DFT results

## solution-phase oxidation of the Si-Si linkage of SiF3-Si(GeH3)3 (a molecular cluster representing SiGe) by HO2⁻ in water, stepwise oxidation mechanism, 3 additional explicit waters, etchant concentration 1 mol/L
ωB97M-V/SMD//B3LYP-D4 results
remark: this method missed its lab check; no saddle was found, so a constrained structure stands in for it
Gibbs energy of the first transition state relative to the separated reactants (Si-O forms, 25 °C): 27.6 kJ/mol